Computed values

MS2 run on BaAuSi₂P₃ in #11 (remark: doubtful: it includes the strain energy of another functional's geometry) finished: formation energy from the elements = -0.5 eV/atom
DFT-LDA run on Sr₂CN₂I₂ in #12 (remark: doubtful: it includes the strain energy of another functional's geometry) finished: formation energy from the elements = -1.5 eV/atom
hybrid DFT (HSE06) run on LiBeAs (lithium beryllium arsenide) in #194 (remark: doubtful: it includes the strain energy of another functional's geometry) finished: formation energy from the elements = 0.0 eV/atom
DFT (r2SCAN) run on ZnMoPt₆ intermetallic in #123 finished: formation energy from the elements = -0.4 eV/atom
WC run on Al₂AsSb in #122 (remark: doubtful: it includes the strain energy of another functional's geometry) finished: formation energy from the elements = -0.3 eV/atom
DFT (PBEsol) run on Ba₂Mg₃In intermetallic in #166 finished: formation energy from the elements = -0.2 eV/atom
DFT (r2SCAN) run on Cs₃RbNa₂Sb₂ (cesium rubidium sodium antimonide) in #156 finished: formation energy from the elements = -0.6 eV/atom
WC run on SrZnSi₂N₄ in #82 (remark: doubtful: it includes the strain energy of another functional's geometry) finished: formation energy from the elements = -0.9 eV/atom
DFT (PBEsol) run on Mn₂Al₂Ge (manganese aluminum germanide) in #164 finished: formation energy from the elements = -0.2 eV/atom
DFT (r2SCAN) run on half-Heusler LiCdP in F-43m finished: formation energy from the elements = -0.6 eV/atom
DFT (PBEsol) run on Sn5PbSiO8 in Imm2 finished: formation energy from the elements = -1.6 eV/atom
DFT (PBEsol) run on K₆Hg₃O (potassium mercury oxide) in #12 finished: formation energy from the elements = -0.4 eV/atom
DFT-LDA run on MgLuNi₂P₂ (magnesium lutetium nickel phosphide) in #164 finished: formation energy from the elements = -1.0 eV/atom
DFT (PBEsol) run on Ga₃BAs₂Sb₂ in #25 finished: formation energy from the elements = 0.0 eV/atom
WC run on SrCa₂Tl₂As₄ (strontium calcium thallium arsenide) in #12 (remark: doubtful: it includes the strain energy of another functional's geometry) finished: formation energy from the elements = -0.7 eV/atom
DFT (PBEsol) run on KNbSe₃ (potassium niobium selenide) in #38 finished: formation energy from the elements = -0.8 eV/atom